Calculated properties

crystal  space group  case  functional  result
InKSe  Pmn2₁  gap: HSE06, wavelength: 589, thickness: 500  r2SCAN+rVV10  calculated Kane parameter Ep for the transition across the lowest direct bandgap 2.07 eV
In2NbS2  P-6m2  -  r2SCAN+rVV10  heat of formation -0.9 eV/atom
InBr₃  Fddd  -  r²SCAN  shear elastic modulus 7 GPa; elastic modulus (E) 18 GPa
LiCoB4  Cmmm  spin-orbit: if heavy  r²SCAN  Allen-Dynes logarithmic average frequency ωln (r2SCAN, any SOC correction included) 41.1 meV; clean-limit London penetration depth (r2SCAN, with any spin-orbit correction) 61 nm; ξ_clean (r²SCAN, incl. spin-orbit coupling correction, if any) 324 nm; superconducting gap variation across the Fermi surface (r2SCAN, SOC-corrected where applicable) 76 %; λ × mean-squared phonon energy from r2SCAN (SOC correction included, if any) 1322 meV²
Ti₃ScSrK₃O₁₀  Pm  -  r²SCAN  volume 15 Å^3/atom
InAuSiTe₄  I-4  temperature: 900, bands: hse06, doping: 19  Boltzmann transport at a constant relaxation time (r2SCAN's bands fitted to HSE06's, with spin-orbit coupling)  Seebeck coefficient at 900 K and an electron concentration of 10¹⁹ cm⁻³ in the constant relaxation time approximation -428 uV/K; conductivity effective mass m*c for 10¹⁹ cm⁻³ n-type doping at 900 K 0.44 m_e; Nv*K* for 10¹⁹ electrons/cm³ at T = 900 K 3.1; n-type PF_max (900 K, τ = 10 fs) 58.0 μW/(cm K²); n-type PF_max (best axis, 900 K, τ = 10 fs) 70.0 μW/(cm K²); n-type power factor anisotropy at 900 K (best-axis peak over worst-axis value at the same doping) 2.0
LiSb4Se4S4  F-43m  -  r2SCAN+rVV10  spin polarization of the current (negative for minority spin) 0.00 %; root mean square Fermi velocity 4.32 10⁵ m/s; smallest principal plasma frequency 2.74 eV; ρ × λ 29.6 10⁻¹⁶ Ω m²; best-axis ρλ product 29.6 10⁻¹⁶ Ω m²; ρ0λ along the worst transport axis 29.6 10⁻¹⁶ Ω m²
In₂BiTe₄  I4/m  -  r2SCAN+rVV10, with HSE06's ε∞  max. Gamma-point phonon frequency (incl. LO/TO splitting) 193 1/cm; largest principal refractive index 3.36
HgBe2Te3  Imm2  (310) surface  r²SCAN  γ_surf 0.4 J/m2
CaSn(CO3)2  R-3  -  HSE06  calculated band gap Eg 4.8 eV
BeLi₃GeP₃  Cm  -  r²SCAN  heat of formation -0.5 eV/atom
AlCr₂B₂  Cmmm  -  GGA-PBEsol  intrinsic resistivity at 300 K 9 μΩ-cm
(10-11)-oriented GaY₃N₂ surface  P6₃/mmc  -  r²SCAN  γ_surf 1.3 J/m2
Sr₁₀As₆O₂₆  P-3  temperature: 300  HSE06  largest eigenvalue of the κl tensor at 300 K (HSE06 + BTE) 0.95 W/(m K); mean phonon thermal conductivity κph at 300 K for isotopically pure material (Boltzmann transport, HSE06) 0.86 W/(m K); HSE06-BTE ratio of four-phonon to total scattering for heat-conducting modes at T = 300 K 30.0 %; thermal-conductivity-weighted median phonon mean free path at 300 K from HSE06 BTE calculations 5.5 nm; lattice thermal conductivity along the a axis at 300 K from the Boltzmann transport equation with HSE06 0.81 W/(m K); lattice thermal conductivity κb at 300 K from HSE06 BTE calculations 0.81 W/(m K)
CdZnSi2As2P2  P1  carriers: holes  PBEsol, with the gap widened to HSE06's  ε∞ (scissor-corrected to the HSE06 gap) 10.5; ε_static (Eg widened to the HSE06 value) 12.6
Y₆C₂O₂N  C2/m  -  r²SCAN  ρ(300 K) for 8 nm × 8 nm wire (r2SCAN, SOC-corrected where applicable) 65.2 μΩ-cm; τ_Drude (300 K, r2SCAN, SOC-corrected where applicable) 18.0 fs; Ziman resistivity ρe-ph at T = 77 K (r²SCAN plus SOC correction, if any) 2.67 μΩ-cm; plasma energy ħω_p (r2SCAN) 2.79 eV; temperature coefficient of the phonon-limited resistivity at 300 K (r2SCAN, with any spin-orbit correction) 0.436 % per K; ρ_max/ρ_min over directions (r2SCAN, SOC-corrected where applicable) 1.28